First-principles data

Task: estimate the r2SCAN meta-GGA result for Pmc21 MgZnO2 doped with 2.6×10^21 cm^-3 Mo on Zn sites (12.5% substitution) (chemically ordered alloy, supercell of neutral dopants, lattice constants from undoped r2SCAN, m dopant site, SOC not included) (remark: not checked against measurements; the host is distorted throughout the cell; another form is close in energy, and other methods may prefer it; the valence band edge is ill-defined).
Answer: centroid of the lowest majority-spin Mo d-derived conduction-band level above the VBM 3.64 eV, low-energy edge of the first majority-spin molybdenum d level in the conduction band, referenced to the valence band top 3.56 eV, top of the lowest majority-spin Mo d level in the conduction band above the valence band edge 3.71 eV, occupancy of the lowest majority-spin Mo d level in the conduction band 0.0 % and localization on Mo of the lowest majority-spin Mo d level in the CB 71 %